Q: What does r2SCAN+rVV10 on rescaled rev-vdW-DF2 geometries give for a single nitrogen solute atom on a substitutional site 2.1 Å below the (111) surface of copper (off-site relaxation of N) (remark: the same calculation in rev-vdW-DF2 missed its lab check on pure metals)?
A: The substitution energy of N for Cu (N referenced to gas-phase NH₃ minus 3/2 H₂, Cu to solid Cu) is 3.44 eV and the energy of segregation from the corresponding site 4.1 Å deep to this site (negative if favorable) is -0.24 eV.